Calculated properties

MS2 gives GaAlCO in P3m1 (at 15 GPa) (remark: doubtful: the average over energy may be far from the value at the Fermi level itself, and can even change the other way) a D(E) averaged from about 0.2 eV below to about 0.2 eV above EF of 0.080 states/eV per atom.
DFT (LDA) gives trigonal PbGe₂C in No. 156 a D(E) averaged from about 0.2 eV below to about 0.2 eV above EF of 0.458 states/eV per atom and a mean Fermi speed of 5.581 10⁵ m/s.
DFT-PBE gives rhombohedral Ru₃Co₂Ga₅ in No. 166 ((0001) biaxial strain, ε = +3%) (remark: doubtful) a D(E) averaged from about 0.2 eV below to about 0.2 eV above EF of 0.638 states/eV per atom.
DFT-PBEsol gives trigonal HfZrTiN₃ in No. 156 (+2.4% biaxial (0001) strain at constant perpendicular cell length) a D(E) averaged from about 0.2 eV below to about 0.2 eV above EF of 0.363 states/eV per atom, an E_strain of 23.01 meV/atom and a mean in-plane stress σ∥ (positive = tensile) of 13.67 GPa.
DFT-PBE predicts that CoNiSi4 in P4/mmm has a D(E) averaged from about 0.2 eV below to about 0.2 eV above EF of 0.185 states/eV per atom.
WC gives L10 AlMn a D(E) averaged from about 0.2 eV below to about 0.2 eV above EF of 0.546 states/eV per atom, a mean Fermi speed of 4.618 10⁵ m/s, a spin polarisation near the Fermi level of -39.24 % and a largest atomic spin magnetic moment of 2.365 μB. As measured, AlMn (τ, P4/mmm) has an ordered moment of 1.94 μB (for Mn).
PW91 predicts that monoclinic ordered PtGe₀.₂₅Si₀.₇₅ in No. 6 has a D(E) averaged from about 0.2 eV below to about 0.2 eV above EF of 0.230 states/eV per atom.
DFT-PBEsol gives orthorhombic BiGaPSb in No. 25 a D(E) averaged from about 0.2 eV below to about 0.2 eV above EF of 0.380 states/eV per atom and a mean Fermi speed of 5.286 10⁵ m/s.
PBE+rVV10L gives cubic NbN a D(E) averaged from about 0.2 eV below to about 0.2 eV above EF of 0.494 states/eV per atom.
PBE+D3(BJ) gives hexagonal MoPBr in No. 187 (under an applied pressure of 1.5 GPa) a D(E) averaged from about 0.2 eV below to about 0.2 eV above EF of 0.854 states/eV per atom.
DFT-PBEsol gives tetragonal Sr₂TiNbO₆ in No. 87 a D(E) averaged from about 0.2 eV below to about 0.2 eV above EF of 0.211 states/eV per atom.
AM05 gives ZrTaNb2N4 in P-6m2 (-3% uniaxial strain along [0001]) a D(E) averaged from about 0.2 eV below to about 0.2 eV above EF of 0.250 states/eV per atom.